Computed values

HfPtSi (hafnium platinum silicide) [Pnma]
functional: r2SCAN meta-GGA
mean Bader effective charge QB of Hf: 1.69 e
mean Bader effective charge QB of Pt: -1.54 e
mean Bader effective charge QB of Si: -0.14 e

AgSb (silver antimonide) [Cmcm]
functional: r²SCAN+rVV10
bulk modulus B0: 73 GPa

Zr4NiGe (zirconium nickel germanide) [I422]
functional: r2SCAN meta-GGA
electric field gradient Vzz at Zr: 7.16 ×10²¹ V/m²
asymmetry parameter of the electric field gradient at Zr: 0.63
absolute value of the nuclear quadrupole coupling constant of zirconium: 30.5 MHz
max. NQR freq. (Zr): 8.58 MHz
electric field gradient Vzz at Ni: -1.83 ×10²¹ V/m²
asymmetry parameter of the electric field gradient at Ni: 0.00

RbMnPuBr6 (rubidium manganese plutonium bromide) [P-31c]
functional: r²SCAN+U
atomic volume: 38.2 Å³ per atom

C12H14Br2I4N2Pb [P2_1/c]
functional: r²SCAN+rVV10
shear modulus G: 4.8 GPa
modulus of elasticity in tension: 12.8 GPa
Poisson's coefficient ν: 0.33
mass density: 3.17 g/cm3
bulk modulus: 11.6 GPa
elastic anisotropy index Aᵁ: 2.4

Y2ScGaN (yttrium scandium gallium nitride) [P4/mmm]
functional: r2SCAN meta-GGA
remark: metallic, and in good metals electrons carry most of the heat
electronic contribution to the thermal conductivity (WF law, PBEsol, 300 K): 24 W m⁻¹ K⁻¹
bulk modulus divided by modulus of rigidity: 1.34
longitudinal speed of sound: 6.25 km s⁻¹
transverse elastic wave velocity vt: 3.82 km s⁻¹
mean sound speed: 4.22 km s⁻¹
ΘD: 465 K
minimum lattice thermal conductivity: 1.1 W m⁻¹ K⁻¹

Zr3Se4 (zirconium selenide) [Cmmm]
functional: HSE06 hybrid DFT
calculated energy band gap: 0.00 eV

TiNbSnC (titanium niobium tin carbide) [P6_3mc]
functional: r2SCAN meta-GGA
n(Ti 3d) per atom summed over filled states: 2.9
band center ε_3d − EF of occupied Ti states: -2.71 eV
n(Nb 4d) per atom summed over filled states: 4.2
band center ε_4d − EF of occupied Nb states: -3.20 eV
n(Sn 5s) per atom summed over filled states: 1.4
band center ε_5s − EF of occupied Sn states: -7.99 eV

Li4(OH)3I [P2_1/m]
functional: r2SCAN meta-GGA
formation enthalpy: -1.62 eV per atom

intermetallic Sc3IrGa3 [C2/m]
functional: r2SCAN meta-GGA
D(EF) with spin-orbit interaction: 0.54 per eV per atom

RbBeP (rubidium beryllium phosphide) [Pnma]
functional: r²SCAN+rVV10
b-axis electron effective mass: 0.61 m_0
conduction-band effective mass along a: 2.0 m_0
electron effective mass along the c axis: 4.6 m_0

C13H8BBr9N6Pd [P-1]
functional: r²SCAN+rVV10
atomic volume: 16.1 Å³ per atom

ZnNi4O6 (zinc nickel oxide) [Cmcm]
functional: r²SCAN+U
DOS at EF: 0.23 per eV per atom

Ni4CoO8 [C2/m]
functional: r²SCAN+U
worst-axis ρ0λ: 42.7 ×10⁻¹⁶ Ω m²
degree of transport spin polarisation: 100 %

Ca2Ga2O2Se3 [P-3m1]
functional: r²SCAN+rVV10
absolute value of the nuclear quadrupole coupling constant of gallium: 46.6 MHz
max. NQR freq. (Ga): 23.3 MHz
electric field gradient Vzz at O: 7.17 ×10²¹ V/m²
asymmetry parameter of the electric field gradient at O: 0.00
absolute value of the nuclear quadrupole coupling constant of oxygen: 4.44 MHz
max. NQR freq. (O): 1.33 MHz

intermetallic SrPd2Zn3 [Cmcm]
functional: r2SCAN meta-GGA
absolute value of the nuclear quadrupole coupling constant of palladium: 145 MHz
max. NQR freq. (Pd): 43.1 MHz

CsLi2CeCl6 (cesium lithium cerium chloride) [R-3]
functional: r²SCAN+U
VB1–VB2 splitting in the spin channel of the VBM: 2.27 eV
absolute energy difference between the majority- and minority-spin VBMs: 2.25 eV

KCo2RhCl8 (potassium cobalt rhodium chloride) [R-3]
functional: r²SCAN+U+rVV10
effective density of states for holes at T = 300 K: 7.6e+20 per cm³
VB1–VB2 splitting in the spin channel of the VBM: 0.02 eV
absolute energy difference between the majority- and minority-spin VBMs: 0.01 eV

Ca2NiCu3Ge4 (calcium nickel copper germanide) [P-4m2]
functional: r2SCAN meta-GGA
formation enthalpy: -0.40 eV per atom

FePd2F8 (iron palladium fluoride) [C2/m]
functional: r²SCAN+U
remark: metallic, and in good metals electrons carry most of the heat
bulk modulus divided by modulus of rigidity: 2.37
longitudinal speed of sound: 4.11 km s⁻¹
transverse elastic wave velocity vt: 2.14 km s⁻¹
mean sound speed: 2.39 km s⁻¹
ΘD: 304 K
minimum lattice thermal conductivity: 0.85 W m⁻¹ K⁻¹

Ba3PaZr2O9 (barium protactinium zirconium oxide) [P-3m1]
functional: r2SCAN meta-GGA
n(Zr 4d) per atom summed over filled states: 1.8
band center ε_4d − EF of occupied Zr states: -6.72 eV
n(O 2p) per atom summed over filled states: 5.0
band center ε_2p − EF of occupied O states: -5.70 eV

Li4La3Ge4 (lithium lanthanum germanide) [Immm]
functional: r2SCAN meta-GGA
absorptive part ε2 of the interband dielectric function averaged from 800 to 2500 nm: 14

RaTc2O8 (radium technetium oxide) [C2/m]
functional: r2SCAN meta-GGA
electron DOS mass mde: 7.2 m_0
NC (300 K): 4.9e+20 per cm³
gap to the next-higher conduction band: 0.02 eV
mh*: 3.6 m_0
mdh*: 8.8 m_0
effective density of states for holes at T = 300 K: 6.6e+20 per cm³

Ag3Mo2O8 (silver molybdenum oxide) [Cmce]
functional: r2SCAN meta-GGA
n(Ag 4d) per atom summed over filled states: 9.7
band center ε_4d − EF of occupied Ag states: -2.09 eV
n(Mo 4d) per atom summed over filled states: 3.5
band center ε_4d − EF of occupied Mo states: -4.80 eV
n(O 2p) per atom summed over filled states: 4.8
band center ε_2p − EF of occupied O states: -3.39 eV